First-principles data

Q: What does an estimate of Ce³⁺'s light (r2SCAN+U ΔSCF and a learned potential's force constants) give for SrCa3Lu8O16 (Pm)?
A: The estimated Stokes shift for trivalent cerium is 0.37 eV and the estimated FWHM of each of the two Ce³⁺ emission bands at room temperature is 242 meV.

Q: What does the study of a defect (r2SCAN+rVV10, against HSE06's band edges, with one trapped carrier's self-interaction removed) give for P_S in layered monoclinic germanium disulfide?
A: The defect formation energy E_f (E_F at midgap, most favorable chemical potentials) is 1.15 eV.

Q: What does r²SCAN give for CsNiCu5AlGe2 (P3m1)?
A: The shear modulus of elasticity is 23 GPa and the Young modulus is 61 GPa.

Q: What does r2SCAN+rVV10 give for F4OSi2Te (Cmcm, #63)?
A: The mass per unit volume is 3.27 g/cc, the decomposition energy ΔE_d (compound minus competing phases) is 76 meV atom⁻¹ and the cohesion energy is 4.97 eV per atom.

Task: estimate the r2SCAN+U result for Cr2O6W (Pbcn, #60).
Answer: mass per unit volume 6.91 g/cc and decomposition energy ΔE_d (compound minus competing phases) 19 meV atom⁻¹
Experiment gives Cr2O6W (P42/mnm) a density of 6680 kg/m³.

Task: estimate the r2SCAN+rVV10 result for Si4SrY3 (P-1, #2).
Answer: shear modulus of elasticity 58 GPa and Young modulus 140 GPa

Q: What does PBE0 give for Ca11Ga2Mg21Na2O36 (P3m1, #156)?
A: The decomposition energy ΔE_d (compound minus competing phases) is 96 meV atom⁻¹.

Task: estimate the r²SCAN result for the (1 1 -2) face of Cd16HgMg7O32Zn8 (C2/m, #12).
Answer: surface energy γ 1.03 J m-2

Task: estimate the r²SCAN result for Ag4AuIn4Li5O20Sc6 (C2/m, #12).
Answer: atomic volume 12.3 A^3/atom

Q: What does the study of a defect (r2SCAN+rVV10, against HSE06's band edges) give for interstitial H in SrAgTeF (P4/nmm)?
A: The defect formation energy E_f (E_F at midgap, most favorable chemical potentials) is 2.31 eV and the H⁺ interstitial formation energy at the valence band edge is 1.28 eV.

Task: estimate the HSE result for O7Se2Y2 (I4/m, #87).
Answer: theoretical band-gap energy 5.28 eV

Task: estimate the r²SCAN result for V_Cu⁰ in CuI2LaO (P21/m, #11).
Answer: vacancy-induced change in total magnetic moment 0.00 μB

Task: estimate the r²SCAN result for BaHfN2 (P4/nmm, #129).
Answer: heat of formation -1.57 eV per atom

Task: estimate the r2SCAN+rVV10 result for cesium monoantimonide (P212121, #19).
Answer: mass per unit volume 4.56 g/cc, decomposition energy ΔE_d (compound minus competing phases) -36 meV atom⁻¹ and cohesion energy 2.40 eV per atom
Experimentally, CsSb (P212121) has a density of 4.58 g/cm³ (X-ray).

Task: estimate the r²SCAN result for the (0 0 1) face of Ge3Nb10S20Sc (C2/m, #12).
Answer: vacuum work function 5.20 eV

Q: What does r2SCAN+U with 0 eV on Mo give for the (11-20) face of molybdenum trioxide (R3, #146) (on: anion, u: Mo 0)?
A: The H adsorption energy at an anion site is -0.86 eV.

Task: estimate the r²SCAN result for AlO3Rh (R-3, #148).
Answer: mass per unit volume 6.14 g/cc, decomposition energy ΔE_d (compound minus competing phases) 103 meV atom⁻¹ and cohesion energy 5.53 eV per atom

Q: What does r²SCAN give for the (100) surface of HgZnSn2P4 (I-4)?
A: The surface energy γ is 0.63 J m-2.

Q: What does r²SCAN give for the (01-15) face of Cu5GdIn (R-3m, #166)?
A: The vacuum work function is 3.85 eV.

Task: estimate the r2SCAN+rVV10 result for BaPbTe2 (P41212).
Answer: atomic volume 39.5 A^3/atom

Q: What does HSEsol give for O48Pb16PdTi12Zr3 (P4mm, #99)?
A: The theoretical band-gap energy is 2.18 eV.

Q: What does r²SCAN give for C5TiW4 (Amm2, #38)?
A: The heat of formation is -0.13 eV per atom.

Task: estimate the r2SCAN+rVV10, against HSE06's band edges result for K_Ba in BaFH2LaO (P4/nmm, #129).
Answer: position of the defect's donor level below E_CBM 1.66 eV, acceptor level above the VBM 1.79 eV and ionisation energy of the defect's deepest level with respect to the closer band edge 1.66 eV

Q: What does r²SCAN give for LuCuMg3S5 (Cmcm)?
A: The shear modulus of elasticity is 29 GPa and the Young modulus is 78 GPa.